Calculated properties

[HSE06+BSE] cubic diamond (carbon), +2.4% biaxial strain in the (110) plane, other dimensions held: n at 589 nm including e–h interaction = 2.546; vs measured: unstrained C (diamond, Fd-3m): refractive index 2.42 (at 514.5 nm)